DFT results

tetragonal intermetallic ScPtIn₂ (100) surface [I4/mmm, No. 139], 11.2 Å thick film by r2SCAN meta-GGA -> average nearest-neighbour interatomic distance 2.851 Å, height difference between the highest and lowest nuclei in the film 9.567 Å, shortest interatomic distance d_min 2.656 Å
rhombohedral vanadium tungsten germanide (V₃W₃Ge₂) [R32, No. 155], (101̄0) surface plane, 9.8 Å thick film by r2SCAN meta-GGA -> average nearest-neighbour interatomic distance 2.473 Å, height difference between the highest and lowest nuclei in the film 8.397 Å, shortest interatomic distance d_min 2.391 Å
monoclinic intermetallic Ba₅Mg₄In₄ (101) surface [C2/m, No. 12], 9.4 Å thick film by r2SCAN meta-GGA -> average nearest-neighbour interatomic distance 3.130 Å, height difference between the highest and lowest nuclei in the film 8.153 Å, shortest interatomic distance d_min 2.821 Å
ScSCl [Pmmn], sheet, 2 layers by HSE06+D3 -> average nearest-neighbour interatomic distance 2.522 Å, z_max − z_min of the atomic positions 13.19 Å, mean spacing of neighbouring layers 7.675 Å